{"compound": "Al2O3 on InGa3Zn2O8 (both amorphous)", "system": "O atom (bonded to 2 Ga at 1.85 Å and 1 Zn at 1.92 Å; 2.8 Å from the defect's centre; 1.4 Å into the amorphous InGa3Zn2O8 from the interface) at interstitial O (charge -2; 0.8 Å into the amorphous InGa3Zn2O8 from the interface) in a stack", "method": "HSE06 ΔSCF", "remark": "atoms' shifts narrowly missed their lab check; one small model of the interface; includes a wider rearrangement of the stack; atoms move off their sites", "O 1s chemical shift relative to the same atom in the absence of the defect [eV]": -0.49}
{"compound": "MgO", "space_group": "Fm-3m", "system": "Mn_i diffusion, path: the lowest for long-range travel, charge +2", "method": "HSE", "remark": "not checked against measurements", "migration energy [eV]": 0.63}